Formula  Case  Theory  Remark  O K-edge XAS cross section at the maximum of the sole peak [Mb]
low-density a-InGaZnO4 (ρ = 5.53 g/cm³)  O atom (of a hydroxyl; neighbours Ga at 1.88 Å (which has 4 O), Zn at 2.09 Å (4 O), Zn at 2.12 Å (5 O); H at 0.976 Å; 0.98 Å from the defect) at interstitial H (charge +1; as a hydroxyl; nearest metals Ga at 2.3 Å, Zn at 2.6 Å, Zn at 2.7 Å, Ga at 2.9 Å and In at 3.1 Å), broadened by 1 eV, energy scale aligned to the experimental peak of ZnO  LAK with a full core hole on r2SCAN geometries  not checked against measurements; a learned potential made the glass  1.74